Within rev-vdW-DF2, H adatom on Rh(111) already carrying 7.9 CO species/nm² (lateral cell area: 1.01 nm²) is found to have a shortest H–Rh bond length between adsorbate and surface of 1.83 angstrom.